First-principles data

Compound, Space group, Method, Magnetic moment per atom [μB/atom]
BaSO₄, "I4₁/amd, #141", r2SCAN, 0.00
ZnBe₂Se₃, "P6₁, #169", r²SCAN+rVV10, 0.00
Li2FeGe, F-43m, r2SCAN, 0.00
MnN₂, "Pa-3, #205", r2SCAN, 1.00
Cu₂WO₆, "Pbcn, #60", r2SCAN, 0.00
ordered Sc₀.₈Ga₀.₂N, "I4/m, #87", r2SCAN, 0.00
Ca₂AgAuAs₂, "Pmmn, #59", r2SCAN, 0.00
AgTaSb2S6, P-1, r²SCAN+rVV10, 0.00